{"formula": "CHCCHCHCC(ads) → CCHCHCC(ads) + CH(ads) on Ru(10-11)", "xc": "optB88-vdW//rev-vdW-DF2", "remark": "the same calculation in rev-vdW-DF2 missed its lab check", "activation barrier relative to the adsorbed reactant [eV]": 1.03}
{"formula": "SiHCl3(a) → SiHCl2(a) + Cl(a) on the Mo(110) facet", "xc": "optB88-vdW//rev-vdW-DF2", "remark": "the same calculation in rev-vdW-DF2 missed its lab check; the path may rise further; it probably has a faster way to split; only an estimate, as no saddle converged; further bonds break past the saddle", "activation barrier relative to the adsorbed reactant [eV]": 0.12, "apparent activation energy relative to the gas-phase reactant [eV]": -0.54}